First-principles data

NbPt2S6Se2Ta (space group No. 8) was studied in rVV10, where its minimum first-shell coordination distance d_min of Nb equals 2.379 Å and its longest Nb–X distance (X = first-shell neighbor) equals 3.049 Å.
Within r2SCAN, fergusonite LaNbO4 (space group C2/c) is found to have a minimum first-shell coordination distance d_min of Nb of 1.852 Å and a longest Nb–X distance (X = first-shell neighbor) of 1.905 Å.
Mg4TaNbN6 (space group Cm) was studied in r2SCAN, where its minimum first-shell coordination distance d_min of Nb equals 1.897 Å and its longest Nb–X distance (X = first-shell neighbor) equals 2.013 Å.
Within r2SCAN+D3(BJ), Br2ClNbO (space group No. 5) is found to have a minimum first-shell coordination distance d_min of Nb of 1.779 Å and a longest Nb–X distance (X = first-shell neighbor) of 1.779 Å.